Simulation summary

formula & system & theory & ionisation energy of occupied level 1, counted from the highest, degenerate levels grouped [eV] \\
\hline
gaseous ZnMe(CH2SiMe3) & name: methyl(trimethylsilylmethyl)zinc & G0W0@ωB97X-D3(BJ)//ωB97X-D3(BJ) & 9.1 \\
gaseous ZnMe(CH2tBu) & name: methyl(neopentyl)zinc & G0W0@ωB97X-D3(BJ)//ωB97X-D3(BJ) & 9.0 \\